First-principles data

We ran r²SCAN on Pt<sub>2</sub>InSb in #187 and found that its net magnetic moment is 0.0 μB/atom.
We ran HSE06+D3 on K<sub>2</sub>O in #225 and found that its net magnetic moment is 0.0 μB/atom.